Simulation summary

crystal; method; remark; activation energy E_a (reference: reactants adsorbed separately) [eV]
*H2O + *F → *HF + *OH on Ir(100); optB88-vdW//rev-vdW-DF2; "the same calculation in rev-vdW-DF2 missed its lab check; a lower minimum lies just before the saddle; the top lies below the separated reactants or products"; -0.14
*CH2CCH + *O → *CHCCH + *OH on Rh(100); rev-vdW-DF2; this method missed its lab check; 1.05
conversion of Al(C2H5)* + H* to Al* + C2H6* over Ni2Al3(10-11) with Al termination; RPBE//rev-vdW-DF2; -; 1.73